| formula | symmetry | system | functional | result |
|---|---|---|---|---|
| ordered Pt$_3$Ge$_{1.5}$Si$_{0.5}$ | Amm2 | (0 1 0)-oriented surface, 3.5 Å thin film | BEEF-vdW | VBM depth below vacuum 5.12 eV |
| TiSi$_4$C$_5$ | Cm | neutral C on the Si site (C$_{Si}$) (site 4 of 4), 30-atom supercell | r2SCAN | average nearest-neighbor outward relaxation at the defect site -0.216 angstrom; largest displacement of a host atom 0.234 angstrom |